Computed values

| Formula | Functional | Remark | Result |
|---|---|---|---|
| Si$_{0.56}$H$_{0.35}$O$_{0.09}$ glass (1.844 g/cc) | r²SCAN+rVV10 | a learned potential made the glass | Young's modulus 47.326 GPa; mean coordination 3.710; mean bond length 2.226 Å; formation energy -0.218 eV/atom; pressure 0.812 GPa |
| amorphous C75H25 at 2.711 g/cm³ | r²SCAN+rVV10 | a learned potential made the glass | Young's modulus 510.001 GPa; mean coordination 3.693; mean bond length 1.513 Å; formation energy 0.380 eV/atom; pressure 15.770 GPa |
| amorphous C65Si35 at 2.189 g/cm³ | r²SCAN+rVV10 | a learned potential made the glass | Young's modulus 165.415 GPa; mean bond length 1.799 Å; formation energy 0.498 eV/atom; pressure -2.455 GPa |
| silicon-nitrogen-hydrogen glass (42 at.% Si, 31 at.% N and 27 at.% H, 2.491 g/cc) | r²SCAN+rVV10 | a learned potential made the glass | Young's modulus 137.676 GPa; mean bond length 1.869 Å; formation energy -0.515 eV/atom; pressure 3.922 GPa |
| amorphous Si77N23 at 2.250 g/cm³ | r²SCAN+rVV10 | a learned potential made the glass | Young's modulus 120.197 GPa; mean coordination 3.697; mean bond length 2.168 Å; formation energy -0.152 eV/atom; pressure -5.170 GPa |
| silicon-carbon-hydrogen glass (36 at.% Si, 58 at.% C and 6 at.% H, 2.728 g/cc) | r²SCAN+rVV10 | a learned potential made the glass | Young's modulus 271.358 GPa; mean bond length 1.838 Å; formation energy 0.319 eV/atom; pressure -4.176 GPa |
| Si-N-B glass (18 at.% N and 12 at.% B, balance Si, 2.525 g/cc) | r²SCAN+rVV10 | a learned potential made the glass | Young's modulus 137.959 GPa; mean bond length 2.115 Å; formation energy -0.064 eV/atom; pressure 1.565 GPa |
| silicon-nitrogen-hydrogen glass (55 at.% Si, 16 at.% N and 29 at.% H, 1.936 g/cc) | r²SCAN+rVV10 | a learned potential made the glass | Young's modulus 66.204 GPa; mean bond length 2.132 Å; formation energy -0.152 eV/atom; pressure -0.744 GPa |
| silicon-carbon-nitrogen-hydrogen glass (57 at.% Si, 15 at.% C, 11 at.% N and 17 at.% H, 2.375 g/cc) | r²SCAN+rVV10 | a learned potential made the glass | Young's modulus 136.470 GPa; mean bond length 2.061 Å; formation energy -0.035 eV/atom; pressure -0.303 GPa |
| silicon-carbon-hydrogen glass (33 at.% Si, 61 at.% C and 6 at.% H, 2.788 g/cc) | r²SCAN+rVV10 | a learned potential made the glass | Young's modulus 300.161 GPa; mean bond length 1.808 Å; formation energy 0.357 eV/atom; pressure -1.797 GPa |
| B-Si-N glass (32 at.% Si and 23 at.% N, balance B, 2.459 g/cc) | r²SCAN+rVV10 | a learned potential made the glass | Young's modulus 188.639 GPa; mean coordination 4.133; mean bond length 1.857 Å; formation energy -0.222 eV/atom; pressure -0.162 GPa |
| carbon-hydrogen glass (91 at.% C and 9 at.% H, 2.771 g/cc) | r²SCAN+rVV10 | a learned potential made the glass | Young's modulus 497.100 GPa; mean coordination 3.454; mean bond length 1.492 Å; formation energy 0.523 eV/atom; pressure 10.651 GPa |
| Si-N glass (18 at.% N, balance Si, 2.577 g/cc) | r²SCAN+rVV10 | a learned potential made the glass | Young's modulus 144.115 GPa; mean coordination 3.823; mean bond length 2.178 Å; formation energy -0.088 eV/atom; pressure 2.053 GPa |
| B$_{0.66}$C$_{0.34}$ glass (2.895 g/cc) | r²SCAN+rVV10 | a learned potential made the glass | Young's modulus 518.979 GPa; mean coordination 5.177; mean bond length 1.677 Å; formation energy 0.364 eV/atom; pressure 21.233 GPa |
| amorphous Si72C28 at 2.130 g/cm³ | r²SCAN+rVV10 | a learned potential made the glass | Young's modulus 110.005 GPa; mean bond length 2.133 Å; formation energy 0.369 eV/atom; pressure -5.549 GPa |
| amorphous Si48N40C12 at 2.466 g/cm³ | r²SCAN+rVV10 | a learned potential made the glass | Young's modulus 186.024 GPa; mean bond length 1.843 Å; formation energy -0.582 eV/atom; pressure -8.094 GPa |
| amorphous As24Te76 | r²SCAN+rVV10 | a learned potential made the glass | Young's modulus 17.806 GPa; mean coordination 2.397; mean bond length 2.736 Å; formation energy 0.122 eV/atom |
| amorphous Si91N9 at 2.327 g/cm³ | r²SCAN+rVV10 | a learned potential made the glass | Young's modulus 121.801 GPa; mean bond length 2.285 Å; formation energy 0.107 eV/atom; pressure -1.063 GPa |
| Si-N glass (44 at.% N, balance Si, 2.608 g/cc) | r²SCAN+rVV10 | a learned potential made the glass | Young's modulus 177.277 GPa; mean bond length 1.912 Å; formation energy -0.693 eV/atom; pressure -3.750 GPa |
| B$_{0.57}$N$_{0.43}$ glass (2.684 g/cc) | r²SCAN+rVV10 | a learned potential made the glass | Young's modulus 379.855 GPa; mean coordination 3.620; mean bond length 1.555 Å; formation energy -0.733 eV/atom; pressure 1.297 GPa |
| boron-hydrogen glass (63 at.% B and 37 at.% H, 1.766 g/cc) | r²SCAN+rVV10 | a learned potential made the glass | Young's modulus 138.732 GPa; mean coordination 6.205; mean bond length 1.775 Å; formation energy 0.065 eV/atom; pressure 8.175 GPa |
| amorphous C59B41 at 2.167 g/cm³ | r²SCAN+rVV10 | a learned potential made the glass | Young's modulus 240.139 GPa; mean coordination 3.510; mean bond length 1.578 Å; formation energy 0.431 eV/atom; pressure -3.810 GPa |
| C-Si-N-B glass (27 at.% Si, 25 at.% N and 18 at.% B, balance C, 2.286 g/cc) | r²SCAN+rVV10 | a learned potential made the glass | Young's modulus 185.495 GPa; mean bond length 1.726 Å; formation energy -0.193 eV/atom; pressure -6.117 GPa |
| silicon-carbon-hydrogen glass (37 at.% Si, 38 at.% C and 25 at.% H, 1.793 g/cc) | r²SCAN+rVV10 | a learned potential made the glass | Young's modulus 95.920 GPa; mean bond length 1.899 Å; formation energy 0.101 eV/atom; pressure -2.226 GPa |